Calculated properties

[rev-vdW-DF2] Ge2SeTe, sheet, +1.5% biaxial strain in its plane: mean electron mass = 0.23 m_e
[PBEsol] AgSn₂ (Fm3̄m), in the IrSn₂ lattice (remark: without LO-TO splitting): top optical phonon = 165 cm-1
[SevenNet-0 (machine-learned potential)] TaSi₅C₄Ge₂ (P3m1) (remark: without LO-TO splitting): top optical phonon = 822 cm-1
[PET-OMAD-S (machine-learned potential)] Ga₃As₂Sb (P3m1): elastic constant C44 = 30.64 GPa, Poisson's ratio (Hill average) = 0.249, Vickers hardness (empirical estimate) = 5.141 GPa, longitudinal speed of sound in a polycrystal = 4.340 km/s, transverse speed of sound in a polycrystal = 2.509 km/s, elastic Debye temperature = 285.1 K
[PET-OMAD-S (machine-learned potential)] Au₃Bi₃In₂Sn (P3m1), (0001) in-plane biaxial strain of +3%: volume = 26 Å³/atom
[LDA] gallium antimonide (GaSb) (Fm3̄m) (remark: doubtful: it includes the strain energy of another functional's geometry): energy of formation = 0.0 eV/atom; vs observed: GaSb (F-43m): formation enthalpy -41.8 kJ/mol, or -0.217 eV/atom (298 K)
[Stillinger-Weber (force field)] Cd₂Hg₃Se₂Te₃ (Imm2), (001) biaxial strain, ε∥ = +3%, ε⊥ = 0: energy relative to the unstrained cell = 17.03 meV/atom, mean in-plane stress, positive in tension = 2.751 GPa
[PBEsol] LiBiZr₂Se₆ (Pmm2): longest distance from Bi to its first shell of neighbours = 2.896 Å